Computed values

Ca2Pb (Pnma), (100) surface, 7.4 Å film by DFT (PBEsol) => ionization energy 2.9 eV
GaAl$_2$B$_3$N$_6$(10-10) surface (P31m, no. 157), slab thickness = 12.8 Å by DFT-LDA => ionization energy 5.3 eV
barium magnesium oxide (BaMgO$_2$) (Pnma, no. 62), (001) surface, slab thickness = 12.0 Å by WC => ionization energy 4.5 eV
tellurium(IV) oxide (TeO$_2$) (Ima2, no. 46), (010) surface, slab thickness = 13.1 Å by HISS => ionization energy 8.1 eV